* tetragonal V₅B₂Ge (I4/mcm, tetragonal), neutral O in an interstitial position, 32-atom cell, from the pure elements: r²SCAN+rVV10 (remark: doubtful: it includes the strain energy of another functional's geometry) defect formation enthalpy ΔH_f -2.92 eV
* cubic Hg₃S₂F₂ (I2₁3, cubic), neutral vacant Hg site, 28-atom cell, from the pure elements: DFT (PBEsol) (remark: doubtful: the cell, or its vacuum, may be too small for this result) defect formation enthalpy ΔH_f 1.59 eV
* trigonal Hf₃S₂SeTe₃ (P31m, trigonal), neutral vacant Te site, 27-atom cell, from the pure elements: PET-OMAD-S+D3(BJ) (machine-learned potential) defect formation enthalpy ΔH_f 2.64 eV
* tetragonal Nb₃Pd₂ (I4/mmm, tetragonal), neutral B in an interstitial position, 25-atom cell, Pd-rich: optB88-vdW (remark: doubtful: it includes the strain energy of another functional's geometry) defect formation enthalpy ΔH_f 0.72 eV